* amorphous phase of Zn2SiO4, reaction Si-O + H2 → Si-H + H-O of one molecule with one Si-O bond, at one 1.65 Å bond picked for a low product, with the attacked Si bonded to 4 O, and the leaving O to 1 Si and 2 Zn at angles of 91° and 111° to the bond: r2SCAN+rVV10 (remark: this method missed its lab check on reaction energies; a learned potential made the glass; other bonds change too; the search is unsure in glasses with a metal; reducing the cations instead may be far more favourable) ΔG_rxn (25 °C, each gas at 1 bar) 0.80 eV, ΔG_rxn (400 °C, each gas at 1 bar) 1.29 eV, ΔG_rxn (900 °C, each gas at 1 bar) 1.96 eV
* In2O3 (amorphous), O atom (bonded to 3 In; 3.61 Å from the defect) at two interstitial H from a split H2 (charge 0; as one H on metal and a hydroxyl; the metals nearest to either H are In at 1.9 Å, In at 2.1 Å, In at 2.6 Å, In at 2.6 Å and In at 3.1 Å): DFT-r2SCAN (remark: such values missed their lab check; a learned potential made the glass; includes a lasting rearrangement of the glass) C_Q(¹⁷O) 2.55 MHz, quadrupole asymmetry parameter η 0.35
* amorphous In-Ga-Zn oxide (In:Ga:Zn = 1:4:1), O atom (bonded to 1 In, 1 Ga and 2 Zn at 1.97 to 2.30 Å), defect-free, quenched sample 6: r2SCAN with semicore states (remark: such values missed their lab check; a learned potential made the glass) C_Q(¹⁷O) -1.99 MHz
* OH-terminated amorphous InGaZnO4 (6.9 OH nm⁻²), band of the Ga-O stretch of OH bonded to Ga (2 modes per cell) at the reacting site after the step O-HfCl3* + H2O → O-HfCl2(OH)* + HCl (earlier: HfCl4 binds at O-H and loses Cl as HCl), 1.2 nm² cell: rev-vdW-DF2 (remark: such values missed their lab check in r2SCAN+rVV10; one small patch, and a learned potential made the glass; other bonds also changed, which the equation doesn't show; the product may have lower forms) harmonic band position averaged over modes with intensities as weights 613 cm⁻¹
* Re4 cluster on Ta(110), unreacted with the surface: r2SCAN+rVV10 (remark: this method missed its lab check; the program warned about an electronic state) heaped or upright minus flat-lying energy difference 2.34 eV
* rhombohedral LaAlO3, N_O-V_O pair, charge -1, atom: Al with 1 N at 1.89 Å and 4 O at 1.89 to 1.92 Å, 1.9 Å from the defect: r2SCAN ΔSCF (remark: such values missed their lab check, which had only other elements) Al 2p binding energy shift with respect to the pristine bulk -0.96 eV, Al 2p BE shift due to initial-state effects, relative to the perfect lattice -0.48 eV, final-state contribution to the Al 2p core-level shift relative to the perfect crystal -0.48 eV
* cyclo[CH(O)CHCHCH2CHCH]* + * → cyclo[CH(O)CHCHCHCHCH]* + H* over Ir(100): r2SCAN+rVV10//rev-vdW-DF2 (remark: the same calculation in rev-vdW-DF2 missed its lab check) barrier height from the adsorbed reactant to the transition state 0.65 eV
* the gas-phase abstraction Sn(CH3)4 + H → Sn(CH2)(CH3)3 + H2: transition-state theory with Eckart tunneling on ωB97M-V//ωB97X-D3(BJ) decadic logarithm of the reaction rate constant in cm³ per molecule per second at 100 °C in the high-pressure limit -15.3, decadic logarithm of the reaction rate constant in cm³ per molecule per second at 200 °C in the high-pressure limit -14.2, decadic logarithm of the reaction rate constant in cm³ per molecule per second at 300 °C in the high-pressure limit -13.5, decadic logarithm of the reaction rate constant in cm³ per molecule per second at 400 °C in the high-pressure limit -12.9
* monoclinic HfO2 (No. 14), point defect Br_O, charge +2, spin 1/2, on the O site with 3 Hf at a mean 2.08 Å, about C1 symmetry, nucleus: Hf with 7 O at 2.04 to 2.30 Å, 2.12 Å from the atom with the most spin: PBEsol on HSE06 geometries (remark: this charge is never the stable one; the isotropic part lacks core polarization) ¹⁷⁷Hf Fermi contact hyperfine interaction -11.7 MHz, dipolar ¹⁷⁷Hf hyperfine coupling constant T (A∥ = a_iso + 2T) -0.40 MHz
* a-SiO2 (4.1 F/nm²), etch step (*O)SiF3 + *Si-F → *O-*Si + SiF4(g), where the two that stay were already bonded before the step (SiF4 leaving, with a neighbour's F; once the site has reacted with 1 HF), at the Si that starts bonded to F at 1.56, F at 1.57, F at 1.57 and O at 1.61 Å, whose 1.61 Å bond breaks, 1.45 nm² cell: r2SCAN+rVV10 (remark: this method missed its lab check on barriers; one patch of a glass that a learned potential made; one site of one small amorphous model; the products lie above the transition state; the saddle covers only part of the step; the saddle may be that of another motion; the surface is metastable, as it has a lower form) activation energy 2.87 eV, overall reaction barrier, taken as the greatest climb from any state to a later one on the energy profile including desorption 3.36 eV
* Mo-O bond breaking by acid hydrolysis (H3O⁺, aqueous) in the MoO2(OH)-OMoO2OH cluster model of MoO3, 6 further explicit waters, etchant at 1 mol/L, hydrolysis: B3LYP-D4/C-PCM (remark: this method missed its lab check; the metal has fewer neighbors than in many solids, so may react far more easily than its film; the metal may hold too few waters; ωB97M-V's barriers on metals are below measured ones; forms with a further bridge, which can be much lower, were left out) free energy rise between the two structures that determine the ωB97M-V barrier (25 °C) 43.2 kJ/mol
* Si-terminated (021) surface of C49-TiSi2 containing one Zn-on-Ti point defect at a depth of 4.2 Å, axes a < c < b: BEEF-vdW on rescaled rev-vdW-DF2 geometries (remark: the same calculation in rev-vdW-DF2 missed its lab check on pure metals; the real surface would probably be partly covered by its own adatoms) energy to replace one titanium atom with zinc using the elemental solids as reservoirs 4.04 eV
* entrance-channel complex of the gas-phase RuO(OH)2F2 + H2O → RuO(OH)3F + HF protolysis, singlet: ωB97X-D3(BJ) r(H–F) for the bond made in the reaction 2.03 Å, H-F MBO (bond formed on reaction) 0.03
* three-step thermal Mo ALD on Mo(111) (molybdocene dihydride, then O3, then H2), doses: 10 Pa for 2 s then 100 Pa for 10 s then 100 Pa for 10 s, with 5 s purges: a mean-field microkinetic model on optB88-vdW//rev-vdW-DF2 (worse than guessing on published processes) (remark: this model missed its lab check; the precursor already loosens a ligand as it lands; the model has no sink for the precursor's carbon, so any that stays limits growth; no sign that the precursor is stable; saturation is unsure, as dense layers rebuild the surface) upper temperature limit of the ALD window (scanned from 50 to 400 °C) 400 °C
* metal-insulator-metal stack (monoclinic HfO2(010), W(110) electrodes, O excess of 5.6 atoms/nm²), O atom (bonded to 3 W at 2.01 to 2.19 Å; 3.2 Å from the defect's centre; 1.1 Å outside the electrode's outer plane) at La on Hf's site (2.7 Å into the monoclinic HfO2(010) from the electrode's outer plane) in a stack: LAK ΔSCF on r2SCAN geometries (remark: atoms' shifts narrowly missed their lab check; one small model of the interface; includes a wider rearrangement of the stack; atoms move off their sites; the shift's zero is unsure by a few tenths of an eV) O 1s BE shift (zero at the mean line of defect-free monoclinic HfO2(010), 3–5.5 Å from the metal) -0.54 eV
* O dangling bond (backed by one Si) with added F near the interface of SiO2 on Si0.75Ge0.25(001) strained to Si, 5.4 Å into the amorphous SiO2 from interface 1: DFT-r2SCAN (remark: one site in one model; one charge is only metastable; a lower structure may be missing; the passivant doesn't stay bonded at the defect; the defect moves or rebonds away from this site; the same calculation in HSE06 missed its lab check) ε(0/-1) − E_VBM, Si0.75Ge0.25 -1.26 eV, ε(-1/-2) − E_VBM, Si0.75Ge0.25 0.88 eV
* fluorinated ZnO(10-10) in the wurtzite structure, 11.9×10¹⁴ F/cm², ligand transfer F* + Ga(NMe2)3 → NMe2* + GaF(NMe2)2, which hands NMe2 to a top Zn atom (originally bonded to 4 F and 1 O), 1.34 nm² cell: rev-vdW-DF2//r2SCAN+rVV10 (remark: not checked against measurements; the surface is metastable, as it has a lower form) adsorption energy before reaction (negative if bound) -1.96 eV, overall reaction energy, separated reactants to separated products -0.79 eV
* an extra Li atom in amorphous Ti42Si8N50, relaxed from the largest voids, mean over sites: RPBE on r2SCAN geometries (remark: not checked against measurements; a learned potential made the glass; the glass settled further at some sites) solution energy referenced to bulk Li -0.84 eV
* one more AlCl adsorbate on a Rh(111) slab preloaded with 9.9 AlCl per nm², 1.01 nm² cell: rev-vdW-DF2 (remark: the layer rearranges into a higher form than its reference, and a lower one may exist) net adsorbate charge (Bader partitioning of the electron density) 1.18 e, change in surface work function after adsorption 0.25 eV, maximum harmonic vibrational wavenumber of the adsorbate 530 cm⁻¹
* Er-substituted polar orthorhombic Hf0.5Zr0.5O2 with Er on 6.25% of cation sites and 1.56% of the O sites vacant to compensate it, (111) film at -2% biaxial strain, one quasi-random Hf15Zr15Er2O63 cell, uniform polarization reversal with oxygen crossing the cation planes, through Pbcm: DFT-PBEsol (remark: the same calculation in r2SCAN+rVV10 missed its lab check; real films switch at far lower fields) forward intrinsic coercive field (maximum-slope estimate from the switching path) 16.4 MV/cm, E_c (intrinsic, max. path slope, backward) 15.1 MV/cm
* Al1 N2 Ti1 (No. 141), helium trapped by the aluminum vacancy, He next to 6 N and 4 Al, one Ti atom moved from its own site to a site of Al: DFT-r2SCAN He vibrational energy ħω (lowest of three modes, frozen host lattice) 66 meV, He vibrational energy ħω (middle of three modes, frozen host lattice) 79 meV, highest He vibrational frequency ħω in the rigid-lattice approximation 81 meV
* non-crystalline Ga-Zn oxide of metal composition Ga:Zn = 1:1, O atom (bonded to 2 Ga and 2 Zn; 3.94 Å from the defect) at interstitial H (charge -1; as a hydroxyl; nearest metals Zn at 2.2 Å, Zn at 2.5 Å, Ga at 2.7 Å, Ga at 2.8 Å and Ga at 3.0 Å): DFT-r2SCAN (remark: such values missed their lab check; a learned potential made the glass; metals trap two of the electrons; the sign means little, as η is near 1) C_Q(¹⁷O) -2.44 MHz, quadrupole asymmetry parameter η 0.97
* baddeleyite (ZrO2), Nb_Zr-Sr_Zr pair, charge -1, atom: Sr with 7 O at 2.28 to 2.45 Å, part of the defect: HSE06 ΔSCF on r2SCAN geometries (remark: such values missed their lab check, which had only other elements) Sr 3d XPS chemical shift vs. Sr on the Zr site (q = -2) 0.28 eV
* pristine cobalt (0001) substrate, surface Co atom (bonded to 9 Co, and to N of the adsorbate; 0.2 Å above the adsorbate-free surface's top heavy atom) beside intact adsorbed NF3, coverage 1.19 per nm²: r2SCAN ΔSCF on r2SCAN+rVV10 geometries (remark: its lab check passed, but had no case like this; at best metastable, as a reacted form is lower; about the mean of a spin-split line) ΔBE(Co 2p3/2) vs. the substrate peak -0.07 eV, Co 2p3/2 CLS in the initial-state approximation, relative to the substrate peak -0.28 eV, ΔBE_final(Co 2p3/2) vs. substrate peak 0.21 eV
* ZrO2:(Sc,Cl) in the polar Pca2₁ phase, 6.25% cation-site Sc and 3.12% anion-site Cl, stress-free, one quasi-random Zr30Sc2O62Cl2 cell, uniform polarization reversal with oxygen crossing the cation planes, through Pbcm: DFT-PBEsol (remark: not checked against measurements) barrier height for polarization switching 111.7 meV per formula unit, energy of the polarization-reversed state with respect to the starting state, for a fixed dopant arrangement 1.8 meV per formula unit, ½ΔP on switching, c-axis component 62.2 μC/cm²
* zinc-blende ZnS (No. 216), point defect B_S, in the growth that favours it most, with chemical potentials relative to the elements of -0.04 eV for B and -1.97 eV for S: r2SCAN with HSE06 band edges (remark: an unsure finite-size correction; not checked against measurements) formation energy (charge -3, Fermi level at VBM) 12.13 eV
* gaseous ClO3, name: chlorine trioxide: binary-encounter-Bethe (BEB) theory on G0W0 levels//ωB97X-D3(BJ) (remark: not checked against measurements) electron energy at the ionization cross section maximum 100 eV
* Si3 Ti5 (No. 193), chlorine trapped by the silicon vacancy, Cl next to 9 Ti and 2 Si: DFT-r2SCAN (remark: rough, from a coarse k-mesh) relaxation volume ΔV_rel -1.7 Å3
* bare Cu(110), ordered monolayer of the phosphonic acid C10H6F17O3P (R-PO(OH)2 → RPO3H* + ½ H2, R = 1H,1H,2H,2H-perfluorodecyl), 3.19 molecules per nm², 2 per cell: rev-vdW-DF2 no. of gauche bonds in tails 0 per cell, ⟨N_bonds⟩ (molecule–surface) 3 per molecule, average O–Cu bond length (molecule–surface) 2.09 Å
* Zn and Sn co-doped wurtzite GaN (16.7% and 16.7% of cation sites, respectively), stress-free, one quasi-random Ga32Zn8Sn8N48 cell, uniform polarization reversal through the layered hexagonal structure: DFT (LDA) (remark: not checked against measurements) barrier height for polarization switching 387.3 meV per formula unit, energy of the polarization-reversed state with respect to the starting state, for a fixed dopant arrangement -2.9 meV per formula unit, ½ΔP on switching, c-axis component 131.0 μC/cm²
* non-crystalline In-Ga oxide of metal composition In:Ga = 2:1, In atom (bonded to 5 O and 1 H; to 6 O without the defect; 2.21 Å from the defect) at an O vacancy holding two H (charge 0; as two H on metals; the missing O was bonded to 4 In; nearest metals In at 2.2 Å, In at 2.2 Å, In at 2.3 Å, In at 2.4 Å and Ga at 3.7 Å): HSE06 on r2SCAN geometries (remark: such values missed their lab check, which had only other elements; a learned potential made the glass) ¹¹⁵In NQCC (C_Q) -182 MHz
* diamond (C), As_C-V_C pair, net spin 1 μB at charge 0 and 0 μB at charge -1: HSE06 + one-dimensional multiphonon theory (remark: from an extrapolated curve; other routes probably dominate; such values missed their lab check badly, and real capture can be far faster) direct NMP hole capture cross section, 300 K, charge state -1 1.4e-22 cm², direct NMP hole capture cross section, 150 K, charge state -1 2.4e-22 cm², direct NMP hole capture cross section, 450 K, charge state -1 1.5e-22 cm², C_p (300 K, direct multiphonon capture, defect charge q = -1 before capture) 2.1e-15 cm³/s, E_a(σ_p) near 300 K, q = -1 before capture -0.01 eV